Computed values

Task: estimate the r²SCAN result for recoil-free γ-ray resonance absorption by iridium-193 in RhIr (space group C2/m, #12).
Answer: quadrupole splitting (QS) at the Ir site -0.19 mm/s, principal EFG component Vzz at the Ir site -1.21 ×10²¹ V/m² and ηQ(Ir) 0.40

Q: What does r²SCAN give for Si(111)/SiO2 interface with interstitial Cl, abrupt model (0.49×10¹⁴ per cm²) (remark: another sort of site lies lower; an idealized interface; this method failed its lab check)?
A: The E_seg (from bulk Si) is -2.43 eV.

Task: estimate the r2SCAN+rVV10 result for recoil-free γ-ray resonance absorption by gold-197 in AuSe2Br (space group Cm, #8).
Answer: quadrupole splitting (QS) at the Au site 2.05 mm/s, principal EFG component Vzz at the Au site 18.8 ×10²¹ V/m² and ηQ(Au) 0.40

Task: estimate the r²SCAN result for recoil-free γ-ray resonance absorption by iridium-193 in LaHfIr2Al (space group I-4m2, #119).
Answer: quadrupole splitting (QS) at the Ir site -5.03 mm/s, principal EFG component Vzz at the Ir site -29.8 ×10²¹ V/m² and ηQ(Ir) 0.77

Q: What does r2SCAN+rVV10 give for the TmAu (110)/Pd2Si (10-10) interface?
A: The interface separation energy is 2.81 J m⁻², the smallest cross-interface atomic separation is 2.56 Å and the contact potential Vc is -1.05 eV.

Q: What does r²SCAN give for Sr5LaN4 (space group C2/m, #12)?
A: The density of states at the Fermi energy is 0.12 per eV per atom and the unrenormalized Sommerfeld coefficient γ0 is 2.8 mJ/(mol K²).

Q: What does r²SCAN give for La2HfPt4Ge3 (space group P-4m2, #115)?
A: The principal EFG component Vzz at the Hf site is 13.1 ×10²¹ V/m².

Task: estimate the r²SCAN result for Y3PtGa3Si2 (space group P-62m, #189).
Answer: ηQ(Y) 0.16, principal EFG component Vzz at the Pt site 1.87 ×10²¹ V/m² and ηQ(Pt) 0.00

Q: What does r2SCAN + spin-orbit coupling give for Al2GeTe (space group I-42d, #122)?
A: The intrinsic Seebeck coefficient along the c axis at 600 K is -36 uV/K.

Task: estimate the r2SCAN + spin-orbit coupling result for Ti2CrAg (space group P4/mmm, #123).
Answer: magnetocrystalline anisotropy energy per unit volume -0.073 MJ/m³ and magnetic anisotropy energy (MAE) -0.029 meV per magnetic atom

Task: estimate the r²SCAN result for Ca2CoIrO6 (space group P21/c, #14).
Answer: antiferromagnetic ordering temperature 95 K, mean-field transition temperature TMF 176 K and TCW -25 K

Q: What does r2SCAN+rVV10 give for HgI2Cl8 (space group C2/c, #15)?
A: The principal EFG component Vzz at the Hg site is -32.2 ×10²¹ V/m², the ηQ(Hg) is 0.02, the magnitude of the Hg quadrupole coupling constant is 301 MHz and the highest pure quadrupole resonance frequency of mercury is 151 MHz.

Q: What does r2SCAN+rVV10 give for AuSb3 (space group R-3m)?
A: The principal EFG component Vzz at the Au site is 2.95 ×10²¹ V/m², the ηQ(Au) is 0.00, the magnitude of the Au quadrupole coupling constant is 39.0 MHz and the highest pure quadrupole resonance frequency of gold is 19.5 MHz.

Task: estimate the r2SCAN with HSE06 band edges result for Nb substituting for Hf in Ba2HfO4 (space group I4/mmm, #139).
Answer: charge-state transition level (+1/0) referenced to the VBM 3.98 eV, charge-state transition level (+1/0) under the CBM 0.87 eV and charge-state transition level (0/-1) under the CBM 0.34 eV

Q: What does r²SCAN give for AuScGeS3 (space group Cmcm, #63)?
A: The principal EFG component Vzz at the Au site is -41.4 ×10²¹ V/m², the ηQ(Au) is 0.11, the magnitude of the Au quadrupole coupling constant is 547 MHz and the highest pure quadrupole resonance frequency of gold is 274 MHz.

Task: estimate the r2SCAN + spin-orbit coupling result for CaSc2Ni9 (space group R-3m, #166).
Answer: magnetocrystalline anisotropy energy per unit volume -0.27 MJ/m³ and magnetic anisotropy energy (MAE) -0.029 meV per magnetic atom